DFT results

r²SCAN run on Ga5P3As2 [#5], (100) facet, 17.5 Å film finished: mean nearest-neighbour distance = 2.396 angstrom, separation of the film's two opposite outermost atomic planes = 16.55 angstrom, minimum distance between any two atoms = 2.337 angstrom
HSE run on Zr3InN [#63], C dopant on a N site, 1 in 6 finished: substitutional energy = 1.61 eV
SevenNet-0 (machine-learned potential) run on CaSeO4 [#88], neutral O monovacancy, 24-atom cell, from the pure elements finished: defect formation enthalpy ΔHf = 0.82 eV
HSE12s run on Sr3InAlSi2 [#44], (010) facet, 9.5 Å film (remark: doubtful: it includes the strain energy of another functional's geometry) finished: surface energy γ = 0.80 J m-2
HSE run on InAl2NAs2 [Cm], S substituting for N, 1 in 6 finished: density of states within about 0.4 eV of the Fermi energy = 0.083 states/eV per atom
MS-B86bl run on Sc2SeS [#194], Br dopant on a Se site, 1 in 8 (remark: doubtful: it includes the strain energy of another functional's geometry) finished: substitutional energy = 1.58 eV
MACE-MPA-0 (machine-learned potential) run on Ga2Ti2O7 [#14] finished: mean atomic volume = 13.2 Å3/atom
r²SCAN+rVV10 run on TiTaCo2Al4 [#25], Nb dopant on a Ta site, 1 in 4 finished: density of states within about 0.4 eV of the Fermi energy = 0.459 states/eV per atom
PET-MAD-S 1.6 (machine-learned potential) run on CsRbAu2S4 [#83] finished: Hill-averaged shear modulus GH = 14.45 GPa, polycrystalline Young's modulus (Hill) = 37.09 GPa, highest zone-center phonon frequency of the computed cell = 331.5 cm^-1, ΔE_mix vs. P4/mbm RbAuS2 and P4/mbm CsAuS2 = 1.563 meV per atom, VRH Poisson's ratio = 0.283, polycrystalline P-wave velocity = 2.957 km s⁻¹
DFT-LDA run on Sc4Ni3Sn [#12] finished: density of states within about 0.4 eV of the Fermi energy = 0.736 states/eV per atom
PBEsol+DMFT run on CrPdAu2 [#123], neutral Au antisite on the Pd site, 32-atom cell finished: largest long-lived d-shell local moment in the paramagnetic state = 4.437 μB, maximum instantaneous local moment of a d shell = 4.507 μB
r²SCAN run on LaPdAgSn2 [#129], (100) facet, 4.6 Å film finished: mean nearest-neighbour distance = 2.808 angstrom, separation of the film's two opposite outermost atomic planes = 2.874 angstrom, minimum distance between any two atoms = 2.687 angstrom
HSE run on GaAlS3 [#62], neutral Al antisite on the Ga site, 40-atom cell finished: computed maximum gap around the Fermi energy = 3.827 eV, computed gap between the highest occupied and lowest unoccupied levels = 3.827 eV
HISS run on InGaS2 [#11], (010) facet, 11.0 Å film finished: computed bandgap energy = 1.89 eV
SevenNet-l3i5 (machine-learned potential) run on Ba4Mg3 [#139], Sr dopant on a Ba site (4-fold site), 1 in 20 finished: substitutional energy = 0.09 eV
GGA-PBEsol run on Sc2SnN, (11-20) film, about 10 Å thick (on the ordered crystal's own axes) finished: a-axis length = 5.652 angstrom, unit cell dimension b = 7.431 angstrom, mean nearest-neighbour distance = 2.345 angstrom, vertical distance between the top and bottom atoms = 8.262 angstrom
r²SCAN+SOC run on VIr2Al8 [#71] finished: enthalpy of formation = -0.63 eV per atom
PET-OMat-S (machine-learned potential) run on MgLaCd [#63] finished: mean atomic volume = 26.9 Å3/atom
vdW-DF2 run on YHf3N4 [#194] finished: density of states within about 0.4 eV of the Fermi energy = 0.285 states/eV per atom
PET-OMat-S (machine-learned potential) run on CdHg4Zn3S8 [#156], neutral Hg monovacancy (site 3 of 4), 48-atom cell, from the pure elements finished: defect formation enthalpy ΔHf = 1.99 eV
DFT-LDA run on NiAs-type MoN finished: computed bandgap energy = 0.00 eV; vs observed: MoN (hexagonal, ordered, P63mc): band gap 0 eV (a metal, no gap)
DFT-LDA run on TiAuIn2 [P4/mmm] finished: density of states within about 0.4 eV of the Fermi energy = 0.568 states/eV per atom
mBEEF run on Ta5Ni4P4 [#2], neutral Ta monovacancy (11-fold site), 26-atom cell, from the pure elements (remark: doubtful: it includes the strain energy of another functional's geometry) finished: defect formation enthalpy ΔHf = 2.12 eV
WC run on ZrNbNO3 [#4] finished: hole eff. mass (directional harmonic avg.) = 1.609 m_e